Calculated properties

Compound & Case & Theory & Remark & Result \\
\hline
monoclinic zirconium(IV) oxide & Vac$_\text{O}$-Cl$_\text{O}$ pair, charge 0, spin 1/2, on the O site with 3 Zr at a mean 2.09 Å and the O site with 3 Zr at a mean 2.09 Å, about C1 symmetry, nucleus: Cl with 4 Zr at 2.42 to 3.11 Å and 2 O at 2.69 to 2.71 Å, part of the defect, 2.42 Å from the atom with the most spin & hybrid DFT (HSE06) & - & ³⁵Cl NQCC 11.1 MHz; asymmetry parameter of the electric-field-gradient (EFG) tensor 0.53; integrated spin magnetization in the atom's Voronoi volume 0.034 electrons; d-orbital spin population in the atom's PAW sphere 0.008 electrons \\
α-aluminum(III) oxide & F$_\text{O}$-Cl$_\text{O}$ pair, charge -1, spin 1/2, about C1 symmetry, nucleus: Cl with 4 Al at 2.20 to 2.43 Å and 1 F at 2.37 Å, part of the defect, 2.43 Å from the atom with the most spin & r²SCAN on HSE06 geometries & this charge is never the stable one & ³⁵Cl NQCC 15.2 MHz; integrated spin magnetization in the atom's Voronoi volume 0.024 electrons \\